Crystal  Space group  Theory  Result
YScSb₂  Pmmn, #59  r²SCAN+rVV10  reflectivity for light of wavelength 450 nm 41 %; reflectivity for light of wavelength 550 nm 41 %; reflectivity for light of wavelength 633 nm 43 %; reflectivity for light of wavelength 650 nm 43 %
AcGaTiO₅  C2/c, #15  r²SCAN  V/N 13.2 A^3/atom
Ag₅BiS₅  C2/m, #12  r²SCAN  V/N 20.8 A^3/atom
CsSrRhF₆  Imma, #74  r²SCAN  shortest Rh–F bond length 1.98 Å; shortest Sr–F bond length 2.36 Å; shortest Cs–F bond length 3.01 Å